{"formula": "Mn2NiGa2B2", "sg": "P2/m", "case": "double counting: fixed, bands: r2scan, kelvin: 600", "xc": "r²SCAN+DMFT at 600 K with a fixed double counting, paramagnetic, with an assumed rate for phonons", "DMFT resistivity at 600 K [μΩ·cm]": 177}
{"formula": "CoFe3Si4", "sg": "P21", "case": "double counting: fixed, bands: r2scan, kelvin: 600", "xc": "r²SCAN+DMFT at 600 K with a fixed double counting, paramagnetic, with an assumed rate for phonons", "remark": "with mostly assumed scattering", "DMFT resistivity at 600 K [μΩ·cm]": 358, "Seebeck coefficient S of the paramagnetic phase at T = 600 K from DMFT [μV/K]": -30}